PBE predicts that orthorhombic TaV2NbO10 (Amm2) has a V/N of 16 Å3/atom.
In experiments on GaAs0.25P0.75 (alloy, F-43m), the band gap is 2.12 eV (300 K, indirect, single-crystal epitaxial film, optical measurement). PBE0@PBE gives neutral interstitial O in cubic ordered GaAs0.25P0.75 (P-43m) (cell size N_atoms = 32) a calculated largest Eg near the Fermi energy of 2.605 eV and a calculated electronic gap between occupied and empty levels of 2.605 eV.
WC predicts that neutral interstitial Ti in delta′-dititanium nitride (I4_1/amd) (30-atom supercell, N-rich conditions) (remark: doubtful: it includes the strain energy of another functional's geometry) has a formation energy E_f of 6.6 eV.
PBE+D3(BJ) predicts that an ultrathin sheet of monoclinic ZrSnS4 (P2/m) (2 ML) has an electron affinity of 6.3 eV.
Experimentally, Si (Fd-3m) has a longitudinal speed of sound of 8.95 km/s (298 K, isotropic average from elastic moduli), a transverse speed of sound of 5.34 km/s and a Debye temperature of 640 K (diamond, 300 K). GFN1-xTB (tight binding) predicts that diamond cubic Si (Fd-3m) has a polycrystalline P-wave velocity of 8.319 km s⁻¹, a transverse elastic wave velocity in the polycrystal of 4.712 km s⁻¹ and an elastic-constant Debye temperature TD of 556.8 K.
PBEsol gives a sheet of Al2PBr an a-axis lattice constant of 3.504 Å, a lattice parameter b of 4.954 Å, an average distance from each atom to its closest neighbor of 2.465 Å, a vertical distance between the top and bottom atoms of 8.745 Å and a mean interatomic distance between aluminum and its 4 nearest neighbouring atoms of 2.487 Å.
PBE gives the (11-20) surface of PbSnSTe (R3m) (4.3 Å film) a calculated lowest direct band-gap energy E_dir of 1.324 eV.
LDA predicts that the (010) face of orthorhombic Hf2TiCN2 (Imm2) (d_slab = 4.5 Å) (remark: doubtful: it includes the strain energy of another functional's geometry) has a surface energy of 2.1 J/m^2.
LDA gives the (11-20) face of trigonal Cd2HgSeTe2 (P3m1) (d_slab = 9.0 Å) an electron affinity of 4.5 eV.
MACE-MPA-0 (machine-learned potential) gives neutral antisite Al on the Sb sublattice in tetragonal ordered In0.5Al0.5Sb (P-4m2) (32-atom simulation cell, with respect to the elemental phases) a formation energy E_f of 1.3 eV.
PBE predicts that the (11-20) face of hexagonal TiNb2MoN4 (P-6m2) (d_slab = 7.3 Å) has a surface energy of 2.4 J/m^2.
TPSS gives HfZr4Ta2N7 (C2/m) an electronic density of states near the Fermi level (within about 0.4 eV) of 0.341 states/eV per atom.